{"compound": "Ni2O7Y2", "space_group": "Fd-3m", "system": "(211) surface, spin-paired calculation", "method": "r²SCAN+U", "electron work function [eV]": 5.26}
{"compound": "Al6Au2Pt", "space_group": "I4/mcm", "method": "r²SCAN", "calculated density [g/cc]": 8.22, "energy above the convex hull of competing phases [meV per atom]": 302, "atomization energy per atom [eV atom⁻¹]": 4.13, "total density of states (TDOS) at EF [per eV per atom]": 0.39}